interstitial oxygen near the interface between amorphous HfO$_{2}$ and monolayer WS$_{2}$, 0.1 Å into the monolayer WS2 from interface 1, bonded to 1 S at charge 0, bonded to 1 H + 1 Hf at charge -2 / TASK (remark: one site in one model; shallow levels aren't counted; the defect moves or rebonds away from this site) / stable charge with the Fermi level at the VBM of monolayer WS2: 0.00 e / stable charge with the Fermi level at the CBM of monolayer WS2: -2 e